Calculated properties

| compound | space group | functional | formation energy per atom [eV/atom] | experiment |
|---|---|---|---|---|
| orthorhombic tungsten trioxide | Cmcm | DFT-r2SCAN | -2.31 | WO3 (monoclinic, P21/c): formation enthalpy -842.7 kJ/mol (298 K) |
| orthorhombic Ba2IrO3 | Immm | DFT-r2SCAN | -2.12 | - |
| rhombohedral K2SrBe2F8 | R-3m | DFT-r2SCAN | -3.60 | - |
| benitoite (BaTiSi3O9) | - | DFT-r2SCAN | -3.20 | - |